With rev-vdW-DF2, we obtain for Ge<sub>2</sub>SSe (P2<sub>1</sub>/m) a mean electron effective mass of 0.25 m_e.
With PBE, we obtain for monoclinic ZrO<sub>2</sub> a mean electron effective mass of 1.68 m_e.
Calculations on pyrochlore Pb<sub>2</sub>Ta<sub>2</sub>O<sub>7</sub> (Fd-3m) with PBE yield a mean electron effective mass of 1.02 m_e.
With revTPSS, we obtain for Ge8S3Se3Te2 (Pm) a mean electron effective mass of 0.27 m_e.
Calculations on a sheet of TiPt<sub>2</sub>S<sub>2</sub>Se<sub>4</sub> with LDA yield a mean electron effective mass of 0.87 m_e.
With PBE, we obtain for AlGaZnO<sub>4</sub> (R3m) ([11-20] axis strained by +3%, remaining dimensions unchanged) a mean electron effective mass of 0.24 m_e.
With r2SCAN, we obtain for SnWO<sub>5</sub> (Pmc2<sub>1</sub>) (-2% uniaxial deformation along [001]) a mean electron effective mass of 1.51 m_e.
Calculations on ZrSiC<sub>2</sub> (P6<sub>3</sub>mc) ((0001) biaxial strain, ε<sub>∥</sub> = -3%, ε<sub>⊥</sub> = 0) with revPBE yield a mean electron effective mass of 0.44 m_e.
Calculations on CdSn<sub>2</sub>GeO<sub>4</sub> (Cm) with LDA yield a mean electron effective mass of 0.57 m_e.
With PBE, we obtain for Al4As3P (P-43m) a mean electron effective mass of 0.31 m_e.
Calculations on ScIn<sub>2</sub>GaO<sub>6</sub> (R3) with vdW-DF2 yield a mean electron effective mass of 0.28 m_e.
Calculations on Sn<sub>3</sub>PtS<sub>8</sub> (P-3m1) with PBE+rVV10L yield a mean electron effective mass of 0.56 m_e.
Calculations on Rb<sub>2</sub>PbGeO<sub>4</sub> (C2) with r2SCAN (remark: doubtful) yield a mean electron effective mass of 1.67 m_e.
Calculations on MgGeNAs (P3m1) with r2SCAN yield a mean electron effective mass of 0.31 m_e.
With GLLB-SC, we obtain for HfZrS<sub>3</sub>Se (P3m1) a mean electron effective mass of 0.57 m_e.
With mBJ, we obtain for B1 RbH a mean electron effective mass of 0.60 m_e.